Ir grain-boundary diffusion in the (10-11)[1-210] symmetric tilt GB of HCP Ru
functional: RPBE
remark: the same calculation in r2SCAN missed its lab check
energy of Ir in the substitutional position above its ground-state configuration there: 0.00 eV
ΔE(Ir_Ru–V_Ru) vs. the lowest-energy Ir configuration there: 1.79 eV